1. chromium cadmium mercury germanide (Cr12CdHgGe2) (space group Fm-3, No. 202): PET-OMat-S (machine-learned potential) Voigt–Reuss–Hill shear modulus 76.34 GPa, VRH Young's modulus 202.0 GPa, highest zone-center phonon frequency of the computed cell 365.6 cm-1, excess enthalpy over a mechanical mixture of Pm-3 Cr6CdGe and Pm-3 Cr6HgGe -0.629 meV/atom, ν (Hill average) 0.323, polycrystalline longitudinal sound velocity 5.801 km s⁻¹